| Compound | Space group | Theory | Remark | net spin moment [Bohr magnetons per atom] |
|---|---|---|---|---|
| pyrochlore Y2Ge2O7 | Fd-3m | DFT-HSE06 | - | 0.00 |
| BiPbNi3S2 | R-3m | DFT-r2SCAN | - | 0.00 |
| Ga7Zn2P9 | Imm2 | DFT-r2SCAN | - | 0.00 |
| NbCuBr3Cl3 | R3 | r²SCAN+D4 | - | 0.00 |
| AlInSiO4 | Pna21 | r²SCANh | - | 0.00 |
| AlBiSr2O6 | R-3 | rev-vdW-DF2 | - | 0.00 |
| TlKCs2F6 | Fm-3m | DFT-r2SCAN | - | 0.00 |
| Mo2AlRbO8 | P-3m1 | DFT-HSE06 | - | 0.00 |
| B2 RbI | - | r²SCAN+rVV10 | - | 0.00 |
| GaRh2Mg | Fm-3m | DFT-PBEsol | - | 0.00 |
| Ag5Pd4Pr | P4/mmm | DFT-r2SCAN | 4f moments left out | 0.00 |
| CaSrBaO3 | P3m1 | r²SCAN+rVV10 | - | 0.00 |
| LiBe2Zn2P3 | R-3m | DFT-r2SCAN | - | 0.00 |
| CaHI | P4/nmm | r²SCAN+rVV10 | - | 0.00 |
| VTiH3 | Cmmm | DFT-r2SCAN | - | 0.00 |
| Hg2PI | I-42d | r²SCAN+rVV10 | - | 0.00 |
| ZnMgSiP3 | Cc | DFT-r2SCAN | - | 0.00 |
| Al3Co2Na5O10 | C2/m | r²SCAN+rVV10 | - | 0.00 |
| Bi2ZnSrRb2 | I-4m2 | DFT-HSE06 | - | 0.00 |
| InGa3Se6 | P1 | DFT-r2SCAN | - | 0.00 |
| HgYb2 | Pnma | DFT-r2SCAN | - | 0.00 |
| NaScS2 | I41/amd | DFT-r2SCAN | - | 0.00 |
| Cs5CuI4 | P4/m | r²SCAN+rVV10 | - | 0.00 |
| KNbSe2 | P-6m2 | r²SCAN+rVV10 | - | 0.00 |